Computed values

## LaAuO (101) (space group P4/nmm, no. 129), slab thickness = 7.0 Å
HSE06 results
calculated band gap: 1.1 eV

## SrPdNiGa5 (space group Imm2, no. 44)
HSE06 results
calculated band gap: 0.0 eV

## TlMnCl3 (001) (space group Pnma, no. 62), slab thickness = 21.7 Å
HSE06 results
calculated band gap: 3.6 eV

## Sc3O (space group R-3c), (10-10) surface, 6.4 Å film
LDA results
calculated band gap: 0.0 eV

## ZrMnIrGe (space group F-43m, no. 216)
PBEsol+DMFT results
calculated band gap: 0.0 eV

## Zr2Mo3Si4 (space group P21/c), (010) surface, 10.1 Å film
r²SCAN+SOC results
calculated band gap: 0.0 eV

## Mn2Ga5 (100) (space group P4/mbm, no. 127), slab thickness = 4.3 Å
r2SCAN results
calculated band gap: 0.0 eV

## laurionite-type HPbOI
PBEsol results
calculated band gap: 2.8 eV